{"compound": "AlV", "space_group": "No. 187", "system": "+1.5% biaxial strain in the (0001) plane", "method": "DFT (PBEsol)", "lattice parameter along the a axis [Å]": 2.771, "lattice parameter c [Å]": 4.349, "crystal density [g/cm^3]": 4.472, "avg. NN distance rNN [Å]": 2.700, "minimum first-shell distance around Al [Å]": 2.700, "largest Al–ligand distance in the first coordination shell [Å]": 2.771}
{"compound": "GeY2S4", "space_group": "No. 119", "system": "+2.25% uniaxial strain along [001]", "method": "MACE-MPA-0 (machine-learned potential)", "average volume per atom [Å³/atom]": 24}
{"compound": "LaTaO4", "space_group": "No. 13", "system": "+2.25% shear strain between [001] and [010]", "method": "DFT (PBE)", "avg. NN distance rNN [Å]": 2.018, "minimum first-shell distance around Ta [Å]": 1.886, "largest Ta–ligand distance in the first coordination shell [Å]": 2.242}
{"compound": "Hf2GaAl", "space_group": "No. 65", "system": "+2% biaxial strain in the (010) plane", "method": "r2SCAN meta-GGA", "D(E) averaged from about 0.2 eV below to about 0.2 eV above EF [states/eV per atom]": 0.709}